Computed values

r2SCAN meta-GGA run on amorphous GaZnO_x (Ga/Zn = 5/1), Ga atom (bonded to 5 O; 3.00 Å from the defect) at interstitial H (charge -1; as H on metal; nearest metals Ga at 1.7 Å, Zn at 1.7 Å, Ga at 3.0 Å, Ga at 3.1 Å and Ga at 3.2 Å) (remark: not checked against measurements; a learned potential made the glass; usually not the lowest form at this charge; includes a lasting rearrangement of the glass; without the cell's charged background, about 0.2 eV higher per unit of positive charge; with the core hole its sign may differ) finished: initial-state Ga 1s core-level shift (CLS) from the mean Ga binding energy in the defect-free film = 0.11 eV, ΔEB(Ga 1s, initial state) with respect to the same site in the defect-free cell = 0.03 eV
r2SCAN meta-GGA run on amorphous In-Ga-Zn oxide (In:Ga:Zn = 3:1:1), O atom (neighbours In at 2.12 Å (which has 5 O), In at 2.16 Å (5 O), In at 2.20 Å (6 O), In at 2.24 Å (5 O); 2.73 Å from the defect) at an O vacancy holding one H (charge -1; as H on metal; the missing O was bonded to 4 In; nearest metals In at 2.1 Å, In at 2.1 Å, In at 2.5 Å, In at 2.6 Å and In at 2.8 Å) (remark: not checked against measurements; a learned potential made the glass; it may ionize in a larger cell; metals trap two of the electrons, and in HSE06 such forms are almost never as stable as charge +1; without the cell's charged background, about 0.2 eV higher per unit of positive charge; with the core hole its sign may differ) finished: initial-state O 1s core-level shift (CLS) from the mean O binding energy in the defect-free film = -0.34 eV, ΔEB(O 1s, initial state) with respect to the same site in the defect-free cell = -0.31 eV
r2SCAN on HSE06 geometries run on hafnium zirconate (HfZrO4) in Pc, Y–La defect pair (Y_Hf–La_Zr), polar orthorhombic phase, Hf and Zr in alternate (001) planes, charge -1, spin 1/2, about C1 symmetry, nucleus: O with 1 Hf at 2.06 Å, 1 O at 2.08 Å, 1 Zr at 2.13 Å and 1 La at 2.33 Å, with the most spin (remark: this charge is never the stable one; in a test radical the isotropic part was over 25% off the all-electron value) finished: ¹⁷O Fermi contact term = -79.7 MHz, uniaxial hyperfine constant b of the oxygen-17 nucleus (A∥ = a + 2b) = -81.1 MHz
r2SCAN+rVV10 run on Si(100)-(2×1):Br with one Br per dimer atom, etch step (*Si)2(*SiBr)SiBr + HF(g) → (*Si)2SiBrF + *SiHBr (HF breaking the Si-Si dimer bond), A_cell = 1.18 nm² finished: Si–F distance of the newly created bond at the product geometry = 1.60 angstrom, Si–H distance of the newly created bond at the product geometry = 1.51 angstrom
r2SCAN meta-GGA run on amorphous In-Ga oxide (In:Ga = 1:2), O atom (neighbours Ga at 1.88 Å (which has 4 O), Ga at 1.93 Å (4 O), In at 2.15 Å (5 O); 2.35 Å from the defect) at interstitial H (charge -1; as H on metal; nearest metals Ga at 1.6 Å, Ga at 1.8 Å, Ga at 2.9 Å, Ga at 3.1 Å and In at 3.2 Å) (remark: such values missed their lab check; a learned potential made the glass; usually not the lowest form at this charge; includes a lasting rearrangement of the glass) finished: ¹⁷O quadrupolar coupling constant C_Q = 4.04 MHz, asymmetry parameter of the nuclear quadrupole interaction = 0.46
HSE06 hybrid DFT run on O vacancy near the interface of SiO2 on Si3N4 (model 2), at a depth of 3.2 Å in amorphous SiO2 from interface 1, 2-fold coordinated by Si (remark: one site in one model; one charge is only metastable; this method missed its lab check; includes rebonding) finished: charge transition level above the a-Si3N4 VBM for +1 → 0, at the fixed geometry of the initial charge state = 1.76 eV, structural relaxation energy after vertical charging, q = +1 to q = 0 = 2.43 eV, ΔQ (+1/0) = 4.1 amu^½ Å
r2SCAN meta-GGA run on hexagonal lanthanum sesquioxide in P-3m1, Y–Hf defect pair (Y_La–Hf_La), net charge +1, at the O lattice position having 4 La atoms 2.37 to 2.45 Å away (remark: such values missed their lab check) finished: initial-state O 1s core-level shift ΔEB with respect to the perfect crystal for the atom at 1.3 Å from the defect centre = 0.25 eV, initial-state O 1s core-level shift (CLS) in binding energy vs. pristine bulk, mean over 2 atoms 2.2 Å from the defect centre = 0.22 eV, initial-state O 1s core-level shift (CLS) in binding energy vs. pristine bulk, mean over 2 atoms 2.6 Å from the defect centre = 0.34 eV, initial-state O 1s core-level shift ΔEB with respect to the perfect crystal for the atom at 2.9 Å from the defect centre = -0.19 eV, initial-state O 1s core-level shift ΔEB with respect to the perfect crystal for the atom at 3.1 Å from the defect centre = 0.35 eV, initial-state O 1s core-level shift ΔEB with respect to the perfect crystal for the atom at 4.5 Å from the defect centre = -0.14 eV
DD-r2SCAN run on C in Fd-3m, B on C's site next to a vacancy of C, net spin 2 μB at charge -1 and 1 μB at charge -2 (remark: the pair isn't bound at some charges; such values missed their lab check) finished: vertical emission energy for radiative electron capture at charge state -1 = 0.88 eV, optical ionization energy (vertical) for electron detrapping from charge -2 = 1.24 eV, Eem^vert (h⁺ capture, initial q = -2) = 4.35 eV, E_abs for hole photoemission to the valence band from q = -1 (vertical) = 4.70 eV
LAK on r2SCAN geometries run on InAlP2 (P-4m2) with C on 3.12% of the P sites (6.8×10²⁰ cm⁻³), ordered alloy, periodic array of neutral dopants, at the undoped r2SCAN lattice, no spin-orbit coupling (remark: the same calculation in HSE06 missed its lab check) finished: conductivity effective mass along c for the undoped host with rigid bands at the same hole concentration = 0.775 mₑ, m_opt,⊥c of the pristine host under rigid-band hole doping to the same carrier concentration = 0.668 mₑ
r2SCAN meta-GGA run on amorphous In-Ga-Zn oxide (In:Ga:Zn = 1:2:1), Ga atom (bonded to 4 O; to 5 O without the defect; 2.38 Å from the defect) at interstitial H (charge +1; as a hydroxyl; nearest metals Zn at 2.4 Å, Ga at 2.4 Å, In at 2.6 Å, In at 2.6 Å and In at 2.7 Å) (remark: such values missed their lab check; a learned potential made the glass) finished: quadrupole interaction constant C_Q of the ⁷¹Ga nucleus = 16.4 MHz, asymmetry parameter of the nuclear quadrupole interaction = 0.22
r2SCAN meta-GGA run on amorphous indium gallium zinc oxide with an atomic ratio of In:Ga:Zn = 1:3:6, O atom (bonded to 4 Zn; 3.37 Å from the defect) at interstitial H (charge +1; as a hydroxyl; nearest metals Ga at 2.4 Å, Zn at 2.6 Å, Zn at 2.6 Å, Ga at 2.8 Å and Zn at 3.1 Å) (remark: such values missed their lab check; a learned potential made the glass) finished: ¹⁷O quadrupolar coupling constant C_Q = 2.22 MHz, asymmetry parameter of the nuclear quadrupole interaction = 0.44
PBE0-D3(BJ)//ωB97X-D3(BJ) run on gas-phase ion-pair formation e⁻ + InCl2(hfac) → InCl(hfac)⁺ + Cl⁻ + e⁻, hfac: hexafluoroacetylacetonato (remark: not checked against measurements) finished: thermochemical threshold Eth(0 K) = 7.98 eV
rev-vdW-DF2 run on CH2OH on Rh(211) in the presence of preadsorbed acac (1.7 ligands/nm²), 1.78 nm² cell, acac: acetylacetonate finished: total net Bader charge summed over the adsorbate atoms = -0.07 e, adsorption-induced work function change = -0.07 eV, highest harmonic vibrational frequency of the adsorbate = 3311 1/cm
r2SCAN+rVV10 run on amorphous SiO2 with OH (rearranged, 5.5 HCl adsorbed per nm²), removal of one surface atom as SiCl4(g), 1.45 nm² slab cell (remark: not checked against measurements; a rebuilt layer, which a real surface needn't reach; an upper bound; one patch of a glass that a learned potential made) finished: ΔE_removal at the most favorable site found, with any ligands drawn from the surface = 1.85 eV
r2SCAN ΔSCF run on 4H-SiC in P63mc, Sc on Si's site next to Si on C's site, 4H polytype, charge +3, on the Si site with 4 C at 1.88 to 1.89 Å and the C site with 4 Si at 1.89 Å, atom: Si with 4 C at 1.82 to 1.91 Å, 1 Sc at 2.30 Å and 3 Si at 2.40 to 2.44 Å, part of the defect (remark: such values missed their lab check; the frozen core may make Si's shifts 10 to 20% too large) finished: Si 2p BE shift referenced to the mean over Si sites in the pristine host = 1.89 eV, initial-state component of the Si 2p XPS chemical shift, referenced to the mean of all silicon sites in the defect-free crystal = 2.07 eV, final-state contribution to the Si 2p core-level shift relative to the average over Si sites in the perfect crystal = -0.18 eV
RPBE on r2SCAN geometries run on an extra Zr atom in amorphous TaC, relaxed from the largest voids, mean over sites (remark: not checked against measurements; a learned potential made the glass; an estimate, as the glass settled further at some sites; the glass settled further at some sites) finished: heat of solution relative to bulk Zr = -1.70 eV
HSE06 hybrid DFT run on θ-aluminum(III) oxide, interstitial La diffusion, path: the lowest for long-range travel along one line, charge +3 (remark: a rival form or path lies close; not checked against measurements) finished: activation volume for migration (positive when the barrier increases with pressure) = 7.1 Å³, strain derivative of the migration barrier for biaxial strain in the (001) plane (tensile positive) = -118 meV/%, strain derivative of the migration barrier for uniaxial stress along [100] (tensile strain positive) = -185 meV/%
HSE06 + transition-state theory with a kT/h prefactor run on O vacancy close to the Si(001)/HfSiO4 interface, 0.4 Å into the amorphous HfSiO4 from interface 1, the upper (001) face of Si against HfSiO4, total charge +2, reaction: H in the O vacancy + H on a nearby anion → the vacancy + H2 (remark: one path at one site in one model; the reactants have a lower arrangement; not checked against measurements) finished: order of magnitude, log10(k/s⁻¹), of the forward rate with zero-point vibrational energy correction at 125 °C = 2.3, order of magnitude, log10(k/s⁻¹), of the forward rate with zero-point vibrational energy correction at 400 °C = 6.9
PBEsol on r2SCAN geometries run on trigonal Ni2Al3 in P-3m1, Nb diffusing by the vacancy mechanism, replacing nickel, with a nickel-site vacancy as its partner (remark: not checked against measurements; may not be converged with the cell's size) finished: solute–vacancy binding enthalpy at 0 K (positive when the pair is bound) = 1.45 eV
RPBE//rev-vdW-DF2 run on surface reaction cyclo[CH(SiCl2)CHCHCHCH]* → (Cp)* + SiCl2* over the (110) surface of tetragonal MoSi2, Mo/Si-terminated finished: Ea from the adsorbed reactant = 0.74 eV
RPBE//rev-vdW-DF2 run on splitting of CHCHC(C)CHCH* into CHCHCCHCH* + C* on Si-terminated HfSi(210) (b < c < a axis setting) (remark: the surface itself rearranges) finished: Ea from the adsorbed reactant = 0.92 eV
LAK on r2SCAN geometries run on amorphous GaZnO_x (Ga/Zn = 1/1), O atom (neighbours Ga at 1.85 Å (which has 3 O), Ga at 1.87 Å (4 O), Zn at 1.94 Å (4 O); 2.4 Å from the defect) at an O vacancy with one H 3.2 Å away (charge 0; as H on metal; the missing O was bonded to 2 Ga and 1 Zn; the metals nearest to the vacant site are Ga at 1.6 Å, Zn at 1.7 Å, Zn at 2.6 Å, Ga at 3.1 Å and Ga at 3.2 Å) (remark: not checked against measurements; a learned potential made the glass; this form is never the stable one in HSE06) finished: isotropic component of the ¹⁷O hyperfine tensor = -20.8 MHz, ¹⁷O hyperfine principal value (smallest in magnitude) = -12.8 MHz, principal ¹⁷O hyperfine coupling constant of intermediate magnitude = -13.2 MHz, ¹⁷O HFC tensor principal value of greatest magnitude = -36.3 MHz
r2SCAN meta-GGA run on tetragonal TiTaN2 in I41/amd, interstitial O diffusion, on the way O takes a site of N and pushes that atom out, at the highest saddle for diffusion in three dimensions, O next to 2 Ti and 2 Ta and 2 N, host N displaced off the lattice sites (remark: the real crystal is probably full of vacancies, unlike this ideal one) finished: smallest ħω of the three localized O modes in a rigid host lattice = 51 meV, intermediate ħω of the three localized O modes in a rigid host lattice = 78 meV, ħω_max of the three O modes (fixed host) = 98 meV
HSE06 ΔSCF on r2SCAN geometries run on amorphous indium gallium zinc oxide with an atomic ratio of In:Ga:Zn = 2:1:1, In atom (neighbours O at 2.06, 2.15, 2.20 and 2.25 Å; H at 1.77 Å; nearest metal Zn at 3.03 Å; 1.77 Å from the defect) at an O vacancy with one H 2.6 Å away (charge -1; as H on metal; the missing O was bonded to 2 In and 2 Zn; the metals nearest to the vacant site are Zn at 1.6 Å, In at 1.9 Å, In at 2.1 Å, Zn at 2.5 Å and Zn at 3.5 Å) (remark: not checked against measurements; a learned potential made the glass; metals trap two of the electrons, and in HSE06 such forms are almost never as stable as charge +1; without the cell's charged background, about 0.2 eV higher per unit of positive charge) finished: XPS chemical shift ΔEb of the In 3d level relative to its mean in the defect-free film = -0.07 eV
r2SCAN meta-GGA run on H interstitial near the interface of SiO2 on Si(001) at −1.5% biaxial strain, z = 1.4 Å into a-SiO2 (z = 0 at interface 1), nearest bonded atoms 1 Si at q = +1 and 1 O at q = -1 (remark: one site in one model; shallow levels aren't counted) finished: single stable charge state over the full range of EF in the Si gap = 1 e
ωB97M-V//r2SCAN+rVV10 run on m-HfO2(-111), clean surface, ligand transfer O* + TaF5 → O-TaF4* + F*, which hands F to a top Hf atom (originally bonded to 6 O), 1.31 nm² slab cell (remark: not checked against measurements) finished: ΔE_ads before reaction (negative if bound) = -3.67 eV, reaction energy with the separated reactants as the zero of energy = -3.43 eV
HISS run on beta-Si3N4 in P63/m, O on N's site next to interstitial H, on the N site with 3 Si neighbours at a mean 1.73 Å, net spin 1 μB at charge -1 and 0 μB at charge -2, in a metastable form at charge -2 (remark: one charge is never the lowest (negative U); a lower electronic state was found; the pair isn't bound at some charges; such values missed their lab check) finished: ΔE_rel at q = -1, initial geometry q = -2 = 2.23 eV, Huang–Rhys factor S for relaxation in charge state -1 from the geometry of charge state -2 = 43, effective vibrational quantum ħΩ at charge -1 along the generalized coordinate Q between charge states -1 and -2 = 49 meV, ΔE_rel at q = -2, initial geometry q = -1 = 1.68 eV, Huang–Rhys factor S for relaxation in charge state -2 from the geometry of charge state -1 = 29, effective vibrational quantum ħΩ at charge -2 along the generalized coordinate Q between charge states -1 and -2 = 55 meV
RPBE at r2SCAN's lattice run on β-gallium sesquioxide in C2/m, N–Mg defect pair (N_O–Mg_Ga), charge +3, at a 6-fold site of Ga and a 3-fold site of O, C1 symmetry, local vibrational mode: the 2nd highest of 2, an asymmetric O-N-O stretch (remark: its lab check passed, but had no case like this) finished: ω_harm = 936 1/cm
optB88-vdW//rev-vdW-DF2 run on the reaction Si2H6* → 2 SiH3* on Si-terminated Mo3Si(110) precovered with 7.4 Br per nm², 1.35 nm² cell (remark: the same calculation in rev-vdW-DF2 missed its lab check on clean surfaces' barriers; the layer rearranges into a higher form than its reference, and a lower one may exist; an adsorbed state may be short-lived; the saddle has no imaginary mode on a rigid slab; the saddle is mainly another motion than the bond's breaking) finished: Ea,rev (from separately adsorbed products) = 2.50 eV
rev-vdW-DF2 run on reaction Si3H8* → SiH3SiH2* + SiH3* on Si-terminated PtSi(011) (axes b < a < c) precovered with 5.1 F per nm², slab cell with a surface area of 1.58 nm² (remark: not checked against measurements; it may split as it lands) finished: reaction energy at infinite separation of the adsorbed species = -0.36 eV
PBE0-D3(BJ)/SMD//B3LYP-D4 run on ClO⁻-mediated Ge–H bond oxidation of the SiGe model cluster Ge(SiH3)3–H in aqueous solution, 3 additional explicit water molecules, 1 M etchant, single-step oxidation (remark: this method missed its lab check) finished: G_rel of the reactant complex (RC) at 25 °C, with the infinitely separated reactants set to zero = 42.3 kJ/mol, Gibbs energy of the transition state relative to the separated reactants (Ge-O forms, H-O forms, Ge-H breaks and O-Cl breaks, 25 °C) = 87.7 kJ/mol, Gibbs energy ΔG of the post-reactive complex relative to the reactants at infinite separation (25 °C) = -297.9 kJ/mol
rev-vdW-DF2//r2SCAN+rVV10 run on GeO2(110) (rutile, initially clean) following 1:2 O-to-Br exchange of 5.6 O/nm², 1.07 nm² slab cell (remark: a rebuilt layer, which a real surface needn't reach; sensitive to the slab's thickness) finished: shift of the vacuum level from the unmodified surface, relative to the potential deep in the slab = -0.92 eV